When Au₃Co₂Ti₃ (P6̄2m, #189) (under an applied pressure of 2 GPa) is calculated with r2SCAN, the change in volume is -1.099 %.
We ran r2SCAN on CrPd5Te (P4/mmm) (at 4 GPa) and found that its change in volume is -2.581 %.
When Co₂NiTi (P4/mmm, #123) (under an applied pressure of 5 GPa) is calculated with PBEsol, the change in volume is -2.210 %.
We ran r2SCAN on InMg₂SrGe (I4mm, #107) (under an applied pressure of 3 GPa) and found that its change in volume is -5.666 %.
We ran PBEsol on Mn₂LaBaS₅ (P4/mmm, #123) (under an applied pressure of 2 GPa) and found that its change in volume is -3.904 %.
When C₅N₄ (R3c, #161) (under an applied pressure of 3 GPa) is calculated with HSE06+D3, the change in volume is -17.80 %.
We ran HSE06 on GeTiO₃ (P4mm, #99) (under an applied pressure of 16 GPa) and found that its change in volume is -15.18 %.
When IrCaO₃ (P6₃22, #182) (under an applied pressure of 2 GPa) is calculated with r2SCAN, the change in volume is -1.722 %.
When Be₅Cd₃S₄Se₄ (P3m1, #156) (under an applied pressure of 8 GPa) is calculated with HSE06, the change in volume is -9.364 %.
We ran r2SCAN on W₂NiCoP₄ (P3̄m1, #164) (under an applied pressure of 4.5 GPa) and found that its change in volume is -1.961 %.
We ran r2SCAN on Al₂NP (R3m, #160) (under an applied pressure of 6 GPa) and found that its change in volume is -4.406 %.
We ran r2SCAN on Ru4RhNi (P3m1) (at 5 GPa) and found that its change in volume is -1.569 %.
We ran r2SCAN on BiIn₅Ag₂Ni₂ (P3m1, #156) (under an applied pressure of 1.5 GPa) and found that its change in volume is -2.120 %.
When Y5Cu4Ga (P4/mmm) (at 2 GPa) is calculated with r2SCAN, the change in volume is -2.537 %.
When AlAuTeSe (P4mm, #99) (under an applied pressure of 8 GPa) is calculated with r2SCAN, the change in volume is -8.307 %.
We ran r2SCAN on Sn₃Si₂ (R3̄m, #166) (under an applied pressure of 0.5 GPa) and found that its change in volume is -0.859 %.